First-principles data

At the r2SCAN+rVV10//rev-vdW-DF2 level, the reaction Ru(dmpd)2* → Ru(dmpd)* + dmpd* on Ru(10-15) precovered with 1.2 dmpd per nm² (1.69 nm² cell, dmpd: 2,4-dimethylpentadienyl) (remark: the same calculation in rev-vdW-DF2 missed its lab check on clean surfaces' barriers; an adsorbed state may be short-lived; a lower path may have been missed; the saddle is mainly another motion than the bond's breaking; DFT didn't follow the whole path) shows an activation barrier from the adsorbed reactant of 0.32 eV.

According to r2SCAN+rVV10//rev-vdW-DF2, the reaction CHC(O)CCHO* → CC(O)CCHO* + H* on Ir(100) (remark: the same calculation in rev-vdW-DF2 missed its lab check) has an activation barrier from the adsorbed reactant of 1.02 eV.